At the r2SCAN+rVV10 level, monoclinic CuGa2Te3I (Cm, no. 8) shows a mean atomic volume of 30 A^3/atom.